Ti2Pd3Al (space group Cmmm) | r2SCAN | states at the Fermi level per eV per atom of its element (Ti 3d) 1.15 | states at the Fermi level per eV per atom of its element (Pd 4d) 0.34 | states at the Fermi level per eV per atom of its element (Al 3p) 0.32
Pd₄Cu₃Ga₂ (space group #164) | r2SCAN | states at the Fermi level per eV per atom of its element (Pd 4d) 0.13 | states at the Fermi level per eV per atom of its element (Cu 3d) 0.080 | states at the Fermi level per eV per atom of its element (Ga 4s) 0.044 | states at the Fermi level per eV per atom of its element (Ga 4p) 0.28
SrCuNpSe4 (space group P21/m) | r2SCAN | states at the Fermi level per eV per atom of its element (Sr 4d) 0.046 | states at the Fermi level per eV per atom of its element (Cu 3d) 0.25 | states at the Fermi level per eV per atom of its element (Np 6d) 0.084 | states at the Fermi level per eV per atom of its element (Np 5f) 1.27 | states at the Fermi level per eV per atom of its element (Se 4p) 0.27
EuZnSn (space group Pnma) | r2SCAN | states at the Fermi level per eV per atom of its element (Eu 5d) 0.33 | states at the Fermi level per eV per atom of its element (Eu 4f) 0.28 | states at the Fermi level per eV per atom of its element (Zn 3d) 0.005 | states at the Fermi level per eV per atom of its element (Sn 5s) 0.009 | states at the Fermi level per eV per atom of its element (Sn 5p) 0.18